Crystal & Symmetry & System & Functional & net magnetic moment μ [μ_B/atom] \\
\hline
Cl$_{6}$NiSn & R3 & on the lattice of NiSnBr6 & r2SCAN0 & 0.2 \\